We ran GGA-PBE on Cd3SeTe2 [P3m1] and found that its calculated lowest direct band-gap energy E_dir is 0.249 eV.

When LaAlO3 (lanthanum aluminum oxide) [Imma] (under 2 GPa) is calculated with GGA-PBEsol, the calculated lowest direct band-gap energy E_dir is 3.763 eV. As measured, LaAlO3 (perovskite, R-3c) at ambient pressure has a band gap of 5.6 eV.

We ran mBJ on KLiTa2Se6 [R3] and found that its calculated lowest direct band-gap energy E_dir is 0.645 eV.

When Pd3Nb2S8 [Pbam] is calculated with r2SCANh, the calculated lowest direct band-gap energy E_dir is 1.484 eV.

When O4 Sn1 Zn3 [Cm] is calculated with WC, the calculated lowest direct band-gap energy E_dir is 1.489 eV.

When K1 La1 O6 Ti2 [Fm-3m] is calculated with HSE, the calculated lowest direct band-gap energy E_dir is 3.273 eV.

We ran GW (G0W0 from PBE) on 1T-tin(IV) sulfide and found that its calculated lowest direct band-gap energy E_dir is 2.498 eV. When it is measured, the smallest direct gap is 2.88 eV (CdI2 type (C6), direct transition, optical absorption).

We ran HSE06@PBE on As3 K5 Sn1 [P21/c] (biaxial ε∥ = +0.5%, (001) plane) and found that its calculated lowest direct band-gap energy E_dir is 1.248 eV.